Simulation summary

Q: What does hybrid DFT (HSE06) give for Ta4Ir5P5 (space group I-4) (at 2 GPa)?
A: The computed band gap is 1.68 eV.

Task: estimate the DFT (PBEsol) result for Rb2TaBr2I4 (space group I4/mmm) (remark: doubtful: a missing or small moment may come from starting with too little spin, or none).
Answer: computed band gap 0.00 eV

Q: What does hybrid DFT (HSE06) give for La4Pd3Li (space group Pmm2)?
A: The computed band gap is 0.00 eV.

Q: What does HSE12 give for Sc3CP (space group Cmcm)?
A: The computed band gap is 0.00 eV.

Task: estimate the rVV10 result for C4H5BrN2O (space group P-1) (4 GPa).
Answer: computed band gap 3.19 eV

Task: estimate the DFT (PBEsol) result for Nb6AlIn (space group Pm-3).
Answer: computed band gap 0.00 eV

Task: estimate the DFT (r2SCAN) result for cubic TiS2.
Answer: computed band gap 0.00 eV
Experimentally, TiS2 (C6, P-3m1) has an optical gap of 0.7 eV (298 K, Ti1+xS2, x near 0).

Task: estimate the DFT (LDA) result for Pb2ZrO2Se2 (space group I4/mmm) (+2% uniaxial strain along [110]).
Answer: computed band gap 1.09 eV

Task: estimate the hybrid DFT (HSE06) result for ZrV2Te4 (space group Cm).
Answer: computed band gap 0.18 eV

Q: What does TM give for Y2Ru3RhB4C2 (space group C222)?
A: The computed band gap is 0.00 eV.

Task: estimate the hybrid DFT (HSE06) result for Cd3Zn3S2Se4 (space group P3m1).
Answer: computed band gap 1.80 eV

Q: What does DFT (PBEsol) give for BaScAuTe3 (space group Cmcm) (-2.4% biaxial strain in the (001) plane) (remark: doubtful: the gap is so narrow that the bands may be crossed or inverted)?
A: The computed band gap is 0.10 eV.

Q: What does hybrid DFT (HSE06) give for Cu2InGaS4 (space group I-42m)?
A: The computed band gap is 1.47 eV.

Q: What does GW (G0W0@r²SCAN) give for Al5AsSb4 (space group I-4)?
A: The computed band gap is 1.95 eV.

Q: What does BEEF-vdW give for TaNbPd6 (space group P-6m2)?
A: The computed band gap is 0.00 eV.

Task: estimate the hybrid DFT (HSE06) result for LaYAl2O6 (space group P4/mmm).
Answer: computed band gap 4.61 eV

Task: estimate the hybrid DFT (HSE06) result for V4CdO10 (space group Amm2) ([001] axis strained uniaxially by -0.75%) (remark: doubtful).
Answer: computed band gap 1.64 eV

Q: What does hybrid DFT (HSE06) give for AlInB8P6Sb4 (space group Pm) ([010] axis strained uniaxially by -1%)?
A: The computed band gap is 0.63 eV.

Q: What does HSE06+D3(BJ) give for C8H21NO4S (space group P-1)?
A: The computed band gap is 7.65 eV.

Task: estimate the r²SCAN-L result for ZrRuCoAl (space group F-43m).
Answer: computed band gap 0.00 eV

Task: estimate the hybrid DFT (HSE06) result for Pb2MgWO6 (space group P21/c).
Answer: computed band gap 3.22 eV

Task: estimate the DFT (LDA) result for Rh2Au4In7Sn (space group Pm).
Answer: computed band gap 0.00 eV

Q: What does DFT (PBEsol) give for B6Sb (space group R-3m) (keeping the B6As lattice)?
A: The computed band gap is 2.23 eV.

Q: What does optB88-vdW give for Mg2IrO4 (space group P2/m)?
A: The computed band gap is 0.00 eV.